* low-density amorphous InGaZnO₄ (5.24 g/cm³), Zn atom (bonded to 5 O; 3.04 Å from the defect) at interstitial H (charge +1; as a hydroxyl; nearest metals Ga at 2.4 Å, Zn at 2.5 Å, In at 2.9 Å, Zn at 2.9 Å and Zn at 3.0 Å): r²SCAN (remark: such values missed their lab check; a learned potential made the glass; includes a lasting rearrangement of the glass) C_Q(⁶⁷Zn) -20.3 MHz, asymmetry parameter of the nuclear quadrupole interaction 0.59